Computed values

Compound, Space group, System, Method, Remark, O–N stretching force constant for the nearest N atom [eV/Å²], O–In stretching force constant for the 2 nearest In neighbors [eV/Å²]
wurtzite InN, P63mc, "interstitial O, charge +1, 1 unpaired electron", DFT-HSE06, "from a small supercell, whose images affect the defect strongly; rough, as an atom is too loosely held to be harmonic", 37.2, 4.9